First-principles data

formula  symmetry  system  functional  remark  result
initially bare Si0.5Ge0.5(100), with buckled dimers (p(2×2)), after adsorbing 6.5 Br per nm²  -  reaction 1/2 Br2(g) → Br(surface), surface unit cell of 1.23 nm²  (RPA+rSE)@PBEsol//r2SCAN+rVV10  r2SCAN+rVV10 missed its lab check on metals; one random arrangement of the alloy  mean reaction energy between zero coverage and this coverage -2.15 eV
zinc-blende InP  F4̄3m, #216  lithium-on-indium substitution, overall spin moment 1 μB when the defect charge is -1, 0 μB when it is -2  HISS  such values missed their lab check  vertical PL energy, conduction band electron captured by the defect at q = -1 0.66 eV; vertical photoionization energy for hole emission from charge state -1 1.07 eV
a-InGaZnO (In:Ga:Zn = 5:1:6)  -  random atom, without defects  HSE06 ΔSCF on r2SCAN geometries  not checked against measurements; a learned potential made the glass  average Zn 2p binding energy shift of the 3 Zn atoms coordinated by 5 O, with respect to the Zn average in the defect-free film -0.10 eV
low-density amorphous InGaZnO₄ (4.75 g/cm³)  -  O atom (bonded to 1 In and 2 Ga; 2.76 Å from the defect) at interstitial H (charge -1; as a hydroxyl; nearest metals Zn at 2.6 Å, Zn at 2.6 Å, In at 2.7 Å, Ga at 2.8 Å and Ga at 3.1 Å)  DFT-r2SCAN  such values missed their lab check; a learned potential made the glass; metals trap two of the electrons, and in HSE06 such forms are almost never as stable as charge +1  electric quadrupole coupling constant C_Q of the O-17 nucleus 4.65 MHz; EFG tensor asymmetry 0.33
wurtzite CdSe  P6₃mc, #186  zirconium-on-cadmium substitution  r2SCAN+rVV10 with HSE06 band edges  a further charge may be stable  q_max (stable charge states) 2 e; lowest stable charge state 0.00 e
first transition state in the aqueous oxidation of the In-Sb bond of In(OH)2(H2O)-SbH2 (a cluster model of InSb) by H2O2  -  3 further explicit waters, etchant at 1 mol/L, multistep oxidation; at this point: In-O forms and 2 H transfers  B3LYP-D4/C-PCM  -  length of the In–Sb bond to the leaving group 2.775 Å; unsigned wavenumber of the imaginary mode 896 cm-1; In···O distance for the bond being formed 2.434 Å; angle θ between the incipient bond and the bond to the leaving group (LG) 98 °
NH₂/NH-terminated amorphous Si₃N₄ (4.3 NH₂/nm², 4.3 NH/nm²)  -  reaction N-H* + Ru(EtCp)2 → N-Ru(EtCp)* + EtCpH (Ru(EtCp)2 = bis(ethylcyclopentadienyl)ruthenium) at a full inhibitor layer of trichloro(propyl)silane (bound by Si(nPr)Cl3 + H* → SiC3H7Cl2* + HCl; 2.6 per nm²), 1.16 nm² surface unit cell  optB88-vdW//r2SCAN+rVV10  not checked against measurements; its edge-sharing tetrahedra may be unusually reactive; one patch of a glass that a learned potential made; the slab has a lower form  E(adsorbed products) − E(separated reactants) 1.69 eV; reaction energy from the separated reactants to the separated products 2.02 eV
4H-SiC  P6₃mc, #186  gold-on-carbon substitution, lattice site of multiplicity 2 and Wyckoff letter b, bonded to 4 Si, bond lengths averaging 1.88 Å  DD-RSH-CAM  spin-orbit coupling matters here, and is left out; less sure for a partly filled d or f shell  trap level Et − Ev (0/-) 2.94 eV; trap depth Ec − Et (0/-) 0.40 eV
amorphous InZnO_x (In/Zn = 1/3)  -  Zn atom (bonded to 4 O at 1.94 to 2.03 Å), pristine, quenched model 3  DFT-r2SCAN  such values missed their lab check; a learned potential made the glass  C_Q (e²qQ/h) of ⁶⁷Zn 34.5 MHz; EFG tensor asymmetry 0.37
aqueous-phase [MoF₂(OH)₃(H₂O)]−  -  octahedral triplet, two unpaired electrons  B3LYP-D4/C-PCM with 12 explicit outer waters  -  ⟨d(Mo–F)⟩ 2.050 Å; average Mo–OH bond length 1.953 Å; mean Mo–O(H2O) bond length 2.332 Å; count of donated hydrogen bonds to outer-sphere water 5; count of accepted hydrogen bonds from outer-sphere water 9
free pair of neutral neon and indium atoms  -  lowest state identified, spin-unrestricted SCF  scalar-relativistic LDA  unlike r2SCAN's  twice the total spin projection (2S_z) at 1 Å 1
gaseous SrF  -  name: strontium monofluoride  B2GP-PLYP-D3(BJ)//ωB97X-D3(BJ)  not checked against measurements  ionisation energy (vertical) 5.50 eV; adiabatic ionization potential 5.42 eV; vertical electron affinity 0.88 eV; EA_adiab 0.88 eV; vertical detachment energy of the anion 0.93 eV